- MgMnFeOsO6 in R3: r2SCAN formation enthalpy -1.8 eV atom⁻¹
- YSn3 in Amm2: r2SCAN magnetization M 0.0 Bohr magnetons per atom
- Ba4MnO4N in P4/nmm: r2SCAN magnetization M 0.0 Bohr magnetons per atom
- ZrVCrIn in F-43m: r2SCAN+rVV10 largest atomic magnetic moment 3.51 Bohr magnetons, Js 0.00 T, energy by which FM order is favored over the best competing order -658 meV per magnetic atom
- FeB2O3F2 in P2/c: r2SCAN+U (remark: the magnetic order is undecided) magnetization M 0.5 Bohr magnetons per atom
- PbB2O3F2 in P-3: HSE06 calculated minimum direct band gap 6.53 eV
- MoCl4 in C2/m: r2SCAN+rVV10 mean atomic volume 23 Å³/atom
- beta-tridymite SiO2 in P63/mmc: PBE formation enthalpy -2.8 eV atom⁻¹ [observed: SiO2 (phase not stated): formation enthalpy = -217.7 kcal/mol (298 K, crystalline)]
- TiVO3 in R3c, transition: Néel: r2SCAN+U fit to orders θCW (fit to energies of magnetic configurations) -238 K, magnon bandwidth from energy mapping 43 meV, magnon speed from a fit to the energies of magnetic configurations 13.9 km/s
- AgMn2O4 in Imma: r2SCAN+U theoretical density 5.78 g/cm³
- KFeBr3 in Pnma: r2SCAN+U+rVV10 theoretical density 4.08 g/cm³, energy relative to the most stable decomposition products -22 meV/atom
- KCoVSiO6 in C2: r2SCAN+U smaller of the donor d-orbital contribution to the VBM and the acceptor d-orbital contribution to the CBM 58 %
- LiGe in P4_2/mmc: r2SCAN theoretical density 4.24 g/cm³, energy relative to the most stable decomposition products 64 meV/atom, cohesive energy Ec 2.97 eV atom⁻¹, total DOS at the Fermi energy 0.29 per eV per atom [observed: LiGe (I41/a): density = 3.75 g/cm³]
- Ca3Ge2O4Te3 in R3m: r2SCAN+rVV10 theoretical density 4.78 g/cm³, energy relative to the most stable decomposition products 52 meV/atom, cohesive energy Ec 4.75 eV atom⁻¹
- Li3TaS4 in P-43m: PBE theoretical density 2.41 g/cm³, energy relative to the most stable decomposition products -26 meV/atom, cohesive energy Ec 4.35 eV atom⁻¹
- Mn2MoN3 in Cmcm: PBE formation enthalpy -0.3 eV atom⁻¹
- CsLiMg2Bi2 in Pmm2: HSEsol magnetization M 0.0 Bohr magnetons per atom
- K2IF2 in I4/mmm: r2SCAN+rVV10 magnetization M 0.0 Bohr magnetons per atom
- NaH2PO4·H2O in Pna2_1: r2SCAN incompressibility 35 GPa
- Ni2Mn3O8 in R-3m: r2SCAN theoretical density 4.97 g/cm³, energy relative to the most stable decomposition products 70 meV/atom, cohesive energy Ec 4.95 eV atom⁻¹
- Heusler DyPd2Pb: r2SCAN theoretical density 12.14 g/cm³, energy relative to the most stable decomposition products 19 meV/atom, total DOS at the Fermi energy 0.47 per eV per atom
- Tb2Ir2CuBe in C2/m: PBEsol f-electron excitation energy to the unoccupied bands in the Hubbard-I approximation 1.9 eV
- FeCrTeO6 in P-421m: r2SCAN+U magnetization M 0.0 Bohr magnetons per atom
- Co7H in R-3: r2SCAN formation enthalpy 0.0 eV atom⁻¹